| Compound | Space group | System | Method | Result |
|---|---|---|---|---|
| Sc₄SeS₅ | C2/m | - | AMSET without the carriers' screening of phonons (r2SCAN's bands fitted to HSE06's, with spin-orbit coupling) | AMSET electron drift mobility at T = 600 K 17 cm2/V·s; peak n-type thermoelectric power factor S²σ at 600 K from AMSET 5.3 μW/(cm K²); AMSET thermopower at n = 10¹⁹ cm⁻³ and T = 600 K -336 μV K⁻¹; peak n-type ZT at 600 K with an assumed lattice thermal conductivity 0.27; electron mobility μe at 600 K along the second-highest-mobility axis (AMSET) 25 cm2/V·s; inverse electron lifetime due to polar phonons in the impurity-free crystal at 600 K 207.9 per ps |
| Ca2P2Se6 | P21/c | temperature: 600, carriers: electrons, doping: 19 | AMSET, without screening, in r2SCAN with spin-orbit coupling | AMSET electron drift mobility at T = 600 K 2 cm2/V·s; AMSET thermopower at n = 10¹⁹ cm⁻³ and T = 600 K -508 μV K⁻¹; peak n-type thermoelectric power factor S²σ at 600 K from AMSET 4.1 μW/(cm K²) |
| Cd₄TeSe₃ | P-43m | - | AMSET without the carriers' screening of phonons (r2SCAN's bands fitted to HSE06's, with spin-orbit coupling) | AMSET electron drift mobility at T = 600 K 188 cm2/V·s; peak n-type thermoelectric power factor S²σ at 600 K from AMSET 3.9 μW/(cm K²); AMSET thermopower at n = 10¹⁹ cm⁻³ and T = 600 K -135 μV K⁻¹; peak n-type ZT at 600 K with an assumed lattice thermal conductivity 0.20; electron mobility μe at 600 K along the second-highest-mobility axis (AMSET) 188 cm2/V·s; inverse electron lifetime due to polar phonons in the impurity-free crystal at 600 K 72.1 per ps |
| CaZn2P2 | P-3m1 | - | AMSET without the carriers' screening of phonons (r2SCAN's bands fitted to HSE06's, with spin-orbit coupling) | AMSET electron drift mobility at T = 600 K 49 cm2/V·s; peak n-type thermoelectric power factor S²σ at 600 K from AMSET 28.0 μW/(cm K²); AMSET thermopower at n = 10¹⁹ cm⁻³ and T = 600 K -388 μV K⁻¹; peak n-type ZT at 600 K with an assumed lattice thermal conductivity 0.90; electron mobility μe at 600 K along the second-highest-mobility axis (AMSET) 68 cm2/V·s; inverse electron lifetime due to polar phonons in the impurity-free crystal at 600 K 96.6 per ps |
| BiInS₃ | Pnma | temperature: 600, bands: hse06, carriers: electrons, doping: 19 | AMSET without the carriers' screening of phonons (r2SCAN's bands fitted to HSE06's, with spin-orbit coupling) | AMSET electron drift mobility at T = 600 K 11 cm2/V·s; electron mobility μe at 600 K along the second-highest-mobility axis (AMSET) 8 cm2/V·s; fraction of electron scattering due to polar phonons in the pure crystal at 600 K 98 %; inverse electron lifetime due to polar phonons in the impurity-free crystal at 600 K 263.0 per ps; electron drift mobility μ computed using AMSET at a carrier density of 10¹⁹ cm⁻³ and 600 K 10 cm2/V·s; electrical conductivity at an electron concentration of 10¹⁹ cm⁻³ and 600 K (AMSET) 16 S/cm |
| CsLa2CuSe4 | Cmcm | - | AMSET without the carriers' screening of phonons (r2SCAN's bands fitted to HSE06's, with spin-orbit coupling) | AMSET electron drift mobility at T = 600 K 7 cm2/V·s; peak n-type thermoelectric power factor S²σ at 600 K from AMSET 3.1 μW/(cm K²); AMSET thermopower at n = 10¹⁹ cm⁻³ and T = 600 K -352 μV K⁻¹; peak n-type ZT at 600 K with an assumed lattice thermal conductivity 0.16; electron mobility μe at 600 K along the second-highest-mobility axis (AMSET) 5 cm2/V·s; inverse electron lifetime due to polar phonons in the impurity-free crystal at 600 K 355.2 per ps |
| MgHg₂Se₃ | Imm2 | - | AMSET without the carriers' screening of phonons (r2SCAN's bands fitted to HSE06's, with spin-orbit coupling) | AMSET electron drift mobility at T = 600 K 148 cm2/V·s; peak n-type thermoelectric power factor S²σ at 600 K from AMSET 2.9 μW/(cm K²); AMSET thermopower at n = 10¹⁹ cm⁻³ and T = 600 K -124 μV K⁻¹; peak n-type ZT at 600 K with an assumed lattice thermal conductivity 0.15; electron mobility μe at 600 K along the second-highest-mobility axis (AMSET) 140 cm2/V·s; inverse electron lifetime due to polar phonons in the impurity-free crystal at 600 K 104.0 per ps |
| AgIn₅Se₈ | P-42m | - | AMSET without the carriers' screening of phonons (r2SCAN's bands fitted to HSE06's, with spin-orbit coupling) | AMSET electron drift mobility at T = 600 K 106 cm2/V·s; peak n-type thermoelectric power factor S²σ at 600 K from AMSET 3.9 μW/(cm K²); AMSET thermopower at n = 10¹⁹ cm⁻³ and T = 600 K -166 μV K⁻¹; peak n-type ZT at 600 K with an assumed lattice thermal conductivity 0.20; electron mobility μe at 600 K along the second-highest-mobility axis (AMSET) 111 cm2/V·s; inverse electron lifetime due to polar phonons in the impurity-free crystal at 600 K 94.8 per ps |
| Ba₂GaGeP | P2₁/m | - | AMSET without the carriers' screening of phonons (r2SCAN's bands fitted to HSE06's, with spin-orbit coupling) | AMSET electron drift mobility at T = 600 K 25 cm2/V·s; peak n-type thermoelectric power factor S²σ at 600 K from AMSET 17.4 μW/(cm K²); AMSET thermopower at n = 10¹⁹ cm⁻³ and T = 600 K -381 μV K⁻¹; peak n-type ZT at 600 K with an assumed lattice thermal conductivity 0.74; electron mobility μe at 600 K along the second-highest-mobility axis (AMSET) 28 cm2/V·s; inverse electron lifetime due to polar phonons in the impurity-free crystal at 600 K 120.3 per ps |
| BiRuTe | P2₁/c | temperature: 600, bands: hse06, carriers: electrons, doping: 19 | AMSET without the carriers' screening of phonons (r2SCAN's bands fitted to HSE06's, without spin-orbit coupling) | AMSET electron drift mobility at T = 600 K 56 cm2/V·s; electron mobility μe at 600 K along the second-highest-mobility axis (AMSET) 62 cm2/V·s; fraction of electron scattering due to polar phonons in the pure crystal at 600 K 91 %; inverse electron lifetime due to polar phonons in the impurity-free crystal at 600 K 43.8 per ps; electron drift mobility μ computed using AMSET at a carrier density of 10¹⁹ cm⁻³ and 600 K 49 cm2/V·s; electrical conductivity at an electron concentration of 10¹⁹ cm⁻³ and 600 K (AMSET) 79 S/cm |
| Cu2ZnGeTeS3 | P1 | temperature: 600, bands: hse06, carriers: electrons, doping: 19 | AMSET without the carriers' screening of phonons (r2SCAN's bands fitted to HSE06's, with spin-orbit coupling) | AMSET electron drift mobility at T = 600 K 158 cm2/V·s; electron mobility μe at 600 K along the second-highest-mobility axis (AMSET) 156 cm2/V·s; fraction of electron scattering due to polar phonons in the pure crystal at 600 K 88 %; inverse electron lifetime due to polar phonons in the impurity-free crystal at 600 K 33.7 per ps; electron drift mobility μ computed using AMSET at a carrier density of 10¹⁹ cm⁻³ and 600 K 97 cm2/V·s; electrical conductivity at an electron concentration of 10¹⁹ cm⁻³ and 600 K (AMSET) 156 S/cm |
| SrGa₂As₂ | P2/m | - | AMSET without the carriers' screening of phonons (r2SCAN's bands fitted to HSE06's, with spin-orbit coupling) | AMSET electron drift mobility at T = 600 K 181 cm2/V·s; peak n-type thermoelectric power factor S²σ at 600 K from AMSET 21.2 μW/(cm K²); AMSET thermopower at n = 10¹⁹ cm⁻³ and T = 600 K -219 μV K⁻¹; peak n-type ZT at 600 K with an assumed lattice thermal conductivity 0.46; electron mobility μe at 600 K along the second-highest-mobility axis (AMSET) 168 cm2/V·s; inverse electron lifetime due to polar phonons in the impurity-free crystal at 600 K 45.4 per ps |